Computed values

DD-r2SCAN run on monoclinic zirconia, Si-for-Zr substitution, total spin moment of 1 μB in the -1 charge state and 0 μB in the -2 charge state finished: (-1/-2) level relative to the valence band maximum = 5.46 eV, (-1/-2) level's depth below the conduction band minimum = 0.55 eV
PBEsol ΔSCF on r2SCAN+rVV10 geometries run on bare a-InGaZnO4 surface, C atom (bonded to 4 C) of intact adsorbed dicobalt hexacarbonyl tert-butylacetylene, adsorbed at a surface density of 0.86 × 10¹⁴ per cm² (remark: its lab check passed, but had no case like this; one small patch, and a learned potential made the glass) finished: C 1s XPS binding energy referred to the vacuum level of the surface before adsorption and calibrated to a single measured peak = 290.98 eV
scalar-relativistic r2SCAN run on system of two uncharged Zn atoms in free space, putative electronic ground state finished: E(HOMO) at a distance of 0.6 Å = -5.39 eV, E(HOMO) at a distance of 0.7 Å = -6.46 eV, E(HOMO) at a distance of 0.8 Å = -6.00 eV, E(HOMO) at a distance of 0.9 Å = -5.59 eV, E(HOMO) at a distance of 1 Å = -5.15 eV, E(HOMO) at a distance of 1.1 Å = -4.69 eV
optB88-vdW//rev-vdW-DF2 run on the reaction MoCl* + H* → Mo* + HCl* on Si-terminated hexagonal MoSi2(10-11) (remark: this method puts whole depositions too far uphill) finished: ΔE_rxn (species adsorbed separately) = 2.23 eV
r2SCAN+rVV10 run on bare W(110), MoCl5 adsorbed on a full inhibitor layer of 1,2-ethanedithiol (bound by ethanedithiol → C2H4* + 2 S* + H2; 2.0 per nm²), 1.48 nm² cell (remark: not checked against measurements) finished: molecular adsorption energy, E(surface + molecule) − E(surface) − E(molecule) = -1.38 eV
r2SCAN on r2SCAN+rVV10 geometries run on dehydrated a-SiO2 (strained, exposed Si sites, 1.4 free OH nm⁻²), C atom (bonded to 3 H and C) of intact adsorbed BuNH2, adsorbed at a surface density of 0.69 × 10¹⁴ per cm² (remark: one small patch, and a learned potential made the glass; the surface is metastable, as it has a lower form) finished: Bader effective charge of carbon in the ground state = 0.01 e, q_Bader(C) with the core hole (hole charge included) = -1.11 e, ΔN_Bader of the adsorbate (core-hole state minus ground state, overestimates charge transfer) = 0.05
DFT (r2SCAN) run on amorphous ternary oxide containing indium and zinc in a mole ratio of 1 to 3, In atom (bonded to 5 O; 2.57 Å from the defect) at interstitial H (charge -1; as a hydroxyl; nearest metals Zn at 2.4 Å, Zn at 2.4 Å, In at 2.5 Å, In at 2.6 Å and Zn at 3.4 Å) (remark: not checked against measurements; a learned potential made the glass; it may ionize in a larger cell; metals trap two of the electrons, and in HSE06 such forms are almost never as stable as charge +1; without the cell's charged background, about 0.2 eV higher per unit of positive charge; with the core hole its sign may differ) finished: In 1s binding energy shift in the initial-state approximation, relative to the In mean in the pristine film = 0.09 eV, In 1s binding energy shift without final-state effects, relative to the same atom in the absence of the defect = 0.04 eV
optB88-vdW//rev-vdW-DF2 run on SiCl(CH3)2(ads) → SiClCH3(ads) + CH3(ads) on Ir(111) (remark: the same calculation in rev-vdW-DF2 missed its lab check) finished: Ea from the adsorbed reactant = 0.62 eV
DFT (PBEsol) run on cubic nickel monoaluminide (space group Pm-3m), Ga-for-Ni substitution (remark: not checked against measurements) finished: ΔEf relative to the most stable Ga site (Ni-rich limit set by E_f = 0 for a native defect) = 2.33 eV, ΔEf relative to the most stable Ga site (Al-rich limit set by E_f = 0 for a native defect) = 0.34 eV, E_f − E_f,min for Ga sites at mid-range chemical potentials = 1.33 eV
DFT (PBEsol) run on orthorhombic CuBi (space group Pmma), after r2SCAN structural relaxation, unit cell with b < a < c (remark: without dispersion, so weakly bound layers or chains may lie too far apart) finished: resistivity–mean free path product for transport along a, constant-λ approximation = 11.9 ×10⁻¹⁶ Ω m², product of bulk resistivity and electron mean free path for current along b, with constant mean free path = 16.6 ×10⁻¹⁶ Ω m², ρλ along the c axis at constant λ = 83.1 ×10⁻¹⁶ Ω m², resistivity scaling figure of merit ρλ (constant-λ approximation, from orientation-averaged σ) = 19.2 ×10⁻¹⁶ Ω m²
DD-PBE0 on r2SCAN geometries run on single Ru impurity atom in amorphous BN with sp² bonding, ensemble mean over amorphous models, lowest-energy site in each (remark: not checked against measurements; the glass is a bond-switching model) finished: (0/-1) level relative to the valence band maximum = 2.91 eV
DFT (r2SCAN) run on amorphous oxide with a metal composition of In:Ga:Zn = 1:2:1, Ga atom (bonded to 4 O; 3.08 Å from the defect) at an O vacancy holding one H (charge -1; as H on metal; the missing O was bonded to 1 In, 2 Ga and 1 Zn; nearest metals Ga at 1.6 Å, In at 1.8 Å, Ga at 2.1 Å, Zn at 2.6 Å and Zn at 3.6 Å) (remark: not checked against measurements; a learned potential made the glass; metals trap two of the electrons, and in HSE06 such forms are almost never as stable as charge +1; without the cell's charged background, about 0.2 eV higher per unit of positive charge; with the core hole its sign may differ) finished: Ga 1s binding energy shift in the initial-state approximation, relative to the Ga mean in the pristine film = -0.47 eV, Ga 1s binding energy shift without final-state effects, relative to the same atom in the absence of the defect = -0.16 eV
ωB97X-D3(BJ) run on the reactant complex of the gas-phase reaction Hf(CH3O)3Cp + SiH3OH → Hf(OSiH3)(CH3O)2Cp + CH3OH, singlet; second reactant: a molecular model of a lone silanol, in its smallest model; surface modeled: silica finished: distance between the Hf and O atoms whose bond is broken in the reaction = 1.97 Å, Mayer bond order (MBO) of the Hf–O bond cleaved during the reaction = 1.02, distance between the H and O atoms whose bond is broken in the reaction = 0.96 Å, Mayer bond order (MBO) of the H–O bond cleaved during the reaction = 0.93, Hf-O internuclear distance for the bond formed in going from reactants to products = 2.23 Å, Hf-O Mayer bond order (bond formed by the reaction) = 0.38
dielectric-dependent r2SCAN hybrid on r2SCAN geometries run on cubic silicon (space group Fd-3m), Si vacancy at the 30° Shockley partial dislocation, Burgers vector 1/6⟨112⟩, line along ⟨110⟩, glide plane (111), core structure: glide set, with its core atoms paired along the line, one defect per 15.4 Å of line (remark: the same calculation in r2SCAN missed its lab check) finished: Eb to the dislocation (q = 0, Eb > 0 attractive) = 1.81 eV
RPBE//rev-vdW-DF2 run on bond scission of adsorbed CH3NHCHC that gives CH2NHCHC* and H* on nickel (111) finished: Ea from the adsorbed reactant = 0.82 eV
r2SCAN+rVV10 with HSE06 band edges run on ZnTe (space group F-43m), interstitial P, in the growth that favours it most, with chemical potentials relative to the elements of 0 eV for P (remark: a lower state may be missing; not checked against measurements) finished: ΔEf(q = +1) with the Fermi energy at the VBM = 2.16 eV, ΔEf(q = -1) with the Fermi energy at the VBM = 4.06 eV, defect formation energy with EF halfway between the VBM and CBM = 2.90 eV
r2SCAN+rVV10 run on Si0.5Ge0.5(100)-(2×1), with one Cl on each dimer atom, etch step (*Ge)2GeCl2 + Cl2(g) → (*Ge)GeCl3 + *GeCl (Cl2 breaking the Ge-Ge back bond; once the site has reacted with 1 Cl2), at a site where one Ge atom starts bonded to Cl at 2.14, Cl at 2.25, Ge at 2.43, Ge at 2.53 Å, 1.22 nm² cell (remark: not checked against measurements; includes the strain of a crowded layer; one random arrangement of the alloy) finished: reactant adsorption energy before reaction (negative means binding) = -0.16 eV, ΔE from the separated reactants to the product = -2.40 eV
RPBE//r2SCAN+rVV10 run on AlN(10-10) passivated with one NH2 group per top-layer Al and one H atom per top-layer N, reaction NH2* + aniline → NHPh* + NH3 (surface group's replacement), cell area 0.93 nm² (remark: not checked against measurements) finished: E_ads before reaction (negative = bound) = 0.17 eV, reaction energy with reactants and products at infinite separation = 0.38 eV, final-state energy with the by-product desorbed, referenced to the isolated reactants (best site found) = 0.28 eV, net energy change for adsorption plus surface reaction, starting from separated reactants and excluding product desorption = 2.35 eV
RPBE on rescaled r2SCAN geometries run on RuAl (space group Pm-3m), free-standing 2.95 nm thick (110) film, 14 atomic layers, with 7.9 O atoms/nm² adsorbed in an ordered layer on the top face, 300 K, current along [001] (remark: not checked against measurements; functionals differ widely on its moments) finished: G_ball/W (ΔEF = -0.2 eV) = 46.8 G₀/nm, G_ball/W (ΔEF = -0.1 eV) = 45.4 G₀/nm, G_ball/W (ΔEF = +0.1 eV) = 41.7 G₀/nm, G_ball/W (ΔEF = +0.2 eV) = 36.9 G₀/nm
hybrid DFT (HSE06) run on triclinic Ge4Se3S (space group P-1), Hf-for-Ge substitution, ordered alloy, Wyckoff 2i, site coordination 1 S + 2 Se, d_avg = 2.53 Å (remark: a lower state may be missing; a further charge may be stable) finished: maximum stable charge state = 2 e, lowest stable charge state = 0.00 e
RPBE run on MnP-type nickel monosilicide, interstitial He atom, lowest-energy state along the hop path (remark: not checked against measurements) finished: relaxation volume = 7.8 Å^3
r2SCAN on HSE06 geometries run on quartz-type germanium dioxide, Ge vacancy, charge -3, spin 1/2, about C1 symmetry, nucleus: Ge with 4 O at 1.73 to 1.74 Å, 4.46 Å from the atom with the most spin (remark: this charge is never the stable one) finished: ⁷³Ge NQCC (eQV_zz/h) = 6.52 MHz, net unpaired spin inside the atomic Voronoi polyhedron = -0.001 electrons
DFT (r2SCAN) run on polar Pca2₁ Hf0.5Zr0.5O2 containing Sc on 6.25% of cation sites together with compensating O-site vacancies on 1.56% of O sites, (001) epitaxial film, biaxial strain of 0%, alloy modelled by one Hf15Zr15Sc2O63 SQS, spatially uniform switching via a tetragonal structure (remark: the same calculation in r2SCAN+rVV10 missed its lab check; real films switch at far lower fields) finished: ideal coercive field from the steepest point of the switching energy profile, forward = 12.4 MV/cm, backward intrinsic coercive field (maximum-slope estimate from the switching path) = 10.8 MV/cm
LAK on r2SCAN geometries run on In2O3 (amorphous), O atom (bonded to 3 In at 2.07 to 2.13 Å), undefected host, quenched structure no. 1 (remark: such values missed their lab check; a learned potential made the glass) finished: ¹⁷O NMR quadrupolar coupling parameter C_Q = 3.55 MHz
DFT (r2SCAN) run on zinc blende aluminum arsenide, B-for-Al substitution finished: shortest B–As separation, defect charge 0 = 2.19 Å, off-center displacement of B (charge state 0) = 0.01 Å
r2SCAN+rVV10 run on AlCl3 adsorbed on a free monolayer of MoS2, coverage 0.72 per nm², intact finished: Bader charge on the adsorbate (net, positive for electron loss) = 0.02 e, VL shift upon adsorption = 0.67 eV
r2SCAN+rVV10 run on Ce-substituted Hf0.25Zr0.75O2 with the tetragonal P42/nmc structure and an Ce cation fraction of 3.12%, 0 GPa, Zr24Hf7CeO64 quasirandom supercell, single configuration finished: O effective coordination number = 3.3, mean bond distance of O to its bonded neighbours = 2.157 Å
a collision-limit estimate on PBE0-D3(BJ) run on the gas-phase reaction Bi(tBu)Cl2 → BiCl2 + tBu (remark: not checked against measurements) finished: log10 of an upper bound on the high-pressure rate constant in s⁻¹ at 200 °C = 0.3, log10 of an upper bound on the high-pressure rate constant in s⁻¹ at 300 °C = 3.8, log10 of an upper bound on the high-pressure rate constant in s⁻¹ at 400 °C = 6.1
rev-vdW-DF2 run on dissociation of adsorbed C2H2 into CHC* and H* on Al-terminated Al3Ta(110) (remark: not checked against measurements) finished: ΔE_rxn (species adsorbed separately) = 0.60 eV
RPBE run on tungsten aluminum boride MAB phase (remark: not checked against measurements) finished: ħ²ω_p² (Drude, E ∥ a) = 19.1 eV², (ħω_p,b)² = 4.68 eV², square of the intraband plasma energy along the c axis = 11.1 eV²
r2SCAN ΔSCF on r2SCAN+rVV10 geometries run on bare Co(0001), surface Co atom (bonded to 9 Co, and to S of the adsorbate; level with the adsorbate-free surface's top heavy atom) beside reacted MeSO3H (split into CH3O2S (on Co) and OH (on Co)), coverage 1.19 per nm² (remark: its lab check passed, but had no case like this; other products may be lower; about the mean of a spin-split line) finished: Co 2p3/2 binding energy shift relative to the substrate peak = -0.09 eV, ΔBE_initial(Co 2p3/2) vs. substrate peak = -0.29 eV, final-state contribution to the Co 2p3/2 core-level shift relative to the substrate peak = 0.20 eV
binary-encounter-Bethe (BEB) theory on Hartree-Fock orbitals with an ωB97M-V threshold run on gaseous SnBr3I, name: tribromoiodotin (remark: not checked against measurements) finished: k_ion (Maxwellian electrons, kBT = 2 eV) = 6.2e-16 m³/s, k_ion (Maxwellian electrons, kBT = 3 eV) = 5.2e-15 m³/s, k_ion (Maxwellian electrons, kBT = 5 eV) = 3.3e-14 m³/s, k_ion (Maxwellian electrons, kBT = 10 eV) = 1.6e-13 m³/s